When LiBC (P63/mmc) is calculated with r²SCAN, the calculated minimum vertical gap between the valence and conduction bands is 1.61 eV.

We ran r²SCAN on a (031)-oriented MoNiPd surface (Pmmn) (spin polarisation off) and found that its electron work function is 4.88 eV.

When Ho₃Sc₂Ga₃O₁₂ garnet is calculated with r²SCAN, the crystal density is 6.82 g/cm^3 and the ΔE vs. competing phases is -18 meV per atom.

When Li₂OsSi (I4/mmm) is calculated with r²SCAN, the heat of formation is -0.18 eV atom⁻¹.